dissociation of adsorbed CH<sub>3</sub>CH<sub>2</sub>OH to adsorbed CH<sub>3</sub>CH<sub>2</sub>O and H on Mo(110) with 2.3 preadsorbed acetylacetonate ligands per nm², 1.75 nm² cell, acac: acetylacetonate / r²SCAN+rVV10//rev-vdW-DF2 (remark: the same calculation in rev-vdW-DF2 missed its lab check on clean surfaces' barriers; the layer has a lower arrangement that the search missed; the barrier may be too high, as the path starts above the reactants' lowest state) / activation barrier from the adsorbed reactant: 0.67 eV / reverse activation barrier from the separately adsorbed products: 2.27 eV
gaseous BH(AsH3), name: (arsine)hydridoboron / B2GP-PLYP-D3(BJ)//ωB97X-D3(BJ) (remark: not checked against measurements; a ground state's spin is unsure; a species has a lower, rearranged form; the neutral has a lower form; this method's vertical and adiabatic electronic energies are in an impossible order, so at least one is poor) / adiabatic electron affinity (the anion is rearranged): 3.74 eV
Si(111), with one OH on each top Si atom, Mo atom (in Cl2MoO2; bonded to 2 O and 2 Cl, and to 2 O of the surface) of reacted MoO2Cl2 (split into Cl2MoO (on O) and O (on Si)), coverage 0.87 per nm² / r²SCAN ΔSCF on r²SCAN+rVV10 geometries (remark: its lab check passed, but had no case like this; an idealized termination; its calibration, in a metal, may not carry over; other products may be lower; less sure, as electrons probably drifted into a level that the hole pulls down; less sure for a transition metal in a compound) / core-level Mo 3d5/2 binding energy (from the vacuum level of the adsorbate-free surface, calibrated to one measured line): 234.52 eV
monoclinic HfO<sub>2</sub>, Ti replacing Hf paired with Ba replacing Hf, lowest-energy structure taken separately for each charge / DD-r²SCAN (remark: the supercell may bias an open shell's anisotropy; not checked against measurements) / lowest principal value of the elastic dipole (positive if it expands the crystal) (charge -3, Fermi level at the valence band top): 18.3 eV / middle principal value of the elastic dipole (positive if it expands the crystal) (charge -3, Fermi level at the valence band top): 22.9 eV / highest principal value of the elastic dipole (positive if it expands the crystal) (charge -3, Fermi level at the valence band top): 45.9 eV
gas-phase dissociative ionization e⁻ + Mg(NHMe)(NEtMe) → Mg(NHMe)⁺ + NEtMe + 2 e⁻ / B2GP-PLYP-D3(BJ)//ωB97X-D3(BJ) (remark: not checked against measurements) / thermochemical threshold energy at 0 K: 9.95 eV
CHCHCCHCHCHC* → CCHCHCHC* + C<sub>2</sub>H<sub>2</sub>* on Pt(111) / rev-vdW-DF2 / C-C distance in the transition state (breaking bond): 2.05 Å / magnitude of the transition state's imaginary frequency (rigid slab): 503 cm-1 / net Bader charge on the adsorbate in the transition state: -0.38 e / zero-point correction to the forward barrier: -0.10 eV
clean W(110), surface W atom (bonded to H and 10 W, and to Si of the adsorbate; level with the adsorbate-free surface's top heavy atom; one of 2 alike) beside intact adsorbed SiH2I2, adsorbed at a surface density of 0.88 × 10¹⁴ per cm² / r²SCAN on r²SCAN+rVV10 geometries (remark: at best metastable, as a reacted form is lower) / Bader charge of W (ground state): 0.12 e / Bader charge of W (with the core hole, counting its charge): -0.52 e
the reaction MoH2Cp2* + H* → MoH2(Cp)* + CpH* on Si-terminated Mo5Si3(110) / RPBE//rev-vdW-DF2 (remark: this method puts whole depositions too far uphill) / reaction energy (each species adsorbed separately): -1.75 eV
Mo_Ge-doped rutile-type GeO<sub>2</sub> (P42/mnm) at 2.08% Ge-site occupancy (7.5×10^20 cm^-3), periodic dopants in the neutral charge state, lattice vectors of the r2SCAN-relaxed undoped host, spin-orbit effects omitted / TASK on r²SCAN geometries (remark: not checked against measurements) / calculated mean energy of the third-lowest majority-spin Mo d level in the gap (above the valence band edge): 2.83 eV / calculated bottom of the third-lowest majority-spin Mo d level in the gap (above the valence band edge): 2.83 eV / calculated top of the third-lowest majority-spin Mo d level in the gap (above the valence band edge): 2.83 eV / filling of the third-lowest majority-spin Mo d level in the gap: 0.0 % / share on Mo of the third-lowest majority-spin Mo d level in the gap: 76 %
Ru(chd)(CO)3 adsorbed on Ru(10-15) precovered with 5.9 O per nm², 1.69 nm² cell, chd: 1,3-cyclohexadiene / r²SCAN+rVV10//rev-vdW-DF2 (remark: the same calculation in rev-vdW-DF2 missed its lab check on clean surfaces; a ligand is bound by another atom than usual; the layer rearranges into a higher form than its reference, and a lower one may exist; an adsorbed state may be short-lived; it may split as it lands; the search may have missed a lower arrangement of the layer; it binds differently on the clean surface) / change in adsorption energy from the clean surface (positive if weaker): 2.04 eV
α-cristobalite SiO2(101) with 4.9 single silanols per nm², band of the Si-O stretch of OH bonded to Si (mixed with the bend of OH bonded to Si; motion of the slab's own bonds; the higher in wavenumber of 2 such; 5 modes per cell) at the reacting site after the step O-MoOCl3* + H → O-MoOCl2* + HCl (earlier: MoOCl4 binds at O-H and loses Cl as HCl), 1.6 nm² cell / DFT (PBEsol) (remark: the product may have lower forms) / mean length of the stretching bonds: 1.637 Å
BPSG oxide with atomic ratios B/Si = 3/14 and P/Si = 2/14 (simulation cell Si<sub>28</sub>B<sub>6</sub>P<sub>4</sub>O<sub>75</sub>), reaction Si-O + CH3OH → Si-OCH3 + H-O of one molecule with one Si-O bond, one representative site, d(Si–O) = 1.62 Å, ∠Si–O–Si = 143°, attacked Si bound to 4 O, leaving O to 2 Si / PBE0-D3(BJ) on r²SCAN+rVV10 geometries (remark: not checked against measurements; the glass is a bond-switching model) / energy of the molecule beside the bond before it reacts (relative to the free gas and the empty glass): 0.13 eV
Mg and Zr co-doped wurtzite GaN (8.33% and 8.33% of cation sites, respectively), film orientation (0001), +2% biaxial strain, single quasi-random Ga<sub>40</sub>Mg<sub>4</sub>Zr<sub>4</sub>N<sub>48</sub> supercell, lowest unconstrained path located for switching 48 formula units / r²SCAN+rVV10 / volume per cation site (at the transition state): 24.42 Å³ / c/a ratio (at the transition state): 1.574 / calculated band gap (at the transition state): 1.90 eV
β-Ga<sub>2</sub>O<sub>3</sub>, In replacing Ga paired with F replacing O, charge state +1, Ga site with 6 O neighbours at 1.94–2.07 Å and O site with 3 Ga neighbours at 1.84–1.94 Å / r2SCAN meta-GGA / Bader charge of O (one atom 4.4 Å from the defect's centre): -1.31 e
hexagonal La<sub>2</sub>O<sub>3</sub> (P-3m1, No. 164), Hf replacing La, M<sub>tot</sub> = 1 μ_B at q = 0, M<sub>tot</sub> = 0 μ_B at q = -1, metastable state at q = 0 / DD-r²SCAN (remark: one charge is never the lowest (negative U); the host also self-traps holes; such values missed their lab check) / emission width at 0 K (hole capture at charge -1): 0.44 eV
Ga at the Σ17 (410) symmetric tilt grain boundary ([001] tilt axis) in fcc Cu, solute on the Cu site 1.1 Å away from the interface plane, boundary area of 0.79 nm² per solute atom / r2SCAN meta-GGA (remark: this method missed its lab check) / segregation energy from a substitutional site in bulk Cu (negative if bound): -0.17 eV